Calculations on a (10-10) slab of intermetallic Ni2CuIn2 (P-3m1) (14.3 Å thick) with DFT (LDA) (remark: doubtful: it includes the strain energy of another functional's geometry) yield a surface energy of 1.78 J/m2. With PET-OMAD-S (machine-learned potential), we obtain for a (010) slab of CsHgBrI2 (P21/m) (10.1 Å thick) a surface energy of 0.06 J/m2. Calculations on a (010) slab of Sc2CoSiGe (C2/m) (5.9 Å thick) with GAM (remark: doubtful: it includes the strain energy of another functional's geometry) yield a surface energy of 2.02 J/m2. With BEEF-vdW, we obtain for a (10-10) slab of intermetallic PtNi3 (R-3m) (6.8 Å thick) (remark: doubtful: it includes the strain energy of another functional's geometry) a surface energy of 1.88 J/m2. Calculations on a (001) slab of HfPo (Fm-3m) (5.9 Å thick) with r²SCAN+SOC (remark: doubtful: it includes the strain energy of another functional's geometry) yield a surface energy of -0.65 J/m2. With DFT (LDA), we obtain for a (100) slab of intermetallic LaSc2Ga2 (I4/mmm) (4.4 Å thick) (remark: doubtful: it includes the strain energy of another functional's geometry) a surface energy of 1.24 J/m2. Calculations on a (11-20) slab of LiLa2TaO6 (lithium lanthanum tantalum oxide) (R-3) (11.3 Å thick) with HISS+SOC (remark: doubtful: it includes the strain energy of another functional's geometry) yield a surface energy of 0.95 J/m2. With DFT-PBEsol, we obtain for a (10-11) slab of TaCo6Ge6 (tantalum cobalt germanide) (P6/mmm) (3.7 Å thick) a surface energy of 1.72 J/m2. Calculations on a (10-10) slab of CaLa2Te3 (calcium lanthanum telluride) (P-3m1) (15.5 Å thick) with DFT-r2SCAN yield a surface energy of 0.95 J/m2. Calculations on a (100) slab of ZrSnS4 (zirconium tin sulfide) (P21) (18.7 Å thick) with DFT-PBEsol yield a surface energy of 0.55 J/m2. With DFT-r2SCAN, we obtain for a (100) slab of K3F2Br (Immm) (10.7 Å thick) a surface energy of 0.32 J/m2. With PET-OMAD-S (machine-learned potential), we obtain for a (110) slab of intermetallic BaCaZn (I4mm) (13.6 Å thick) a surface energy of 0.36 J/m2. With DFT-HSE06, we obtain for a (110) slab of intermetallic Y3ScAg2 (P4/mmm) (10.1 Å thick) (remark: doubtful: it includes the strain energy of another functional's geometry) a surface energy of 0.98 J/m2. With DFT-PBEsol, we obtain for a (100) slab of ScCoBN (P4/nmm) (6.6 Å thick) a surface energy of 2.63 J/m2. With DFT-r2SCAN, we obtain for a (11-20) slab of intermetallic Ta3Cu2Al3 (P3m1) (10.9 Å thick) a surface energy of 1.80 J/m2. Calculations on a (100) slab of CsCuF3 (cesium copper fluoride) (P4/mbm) (12.9 Å thick) with DFT-PBEsol (remark: doubtful) yield a surface energy of 0.23 J/m2.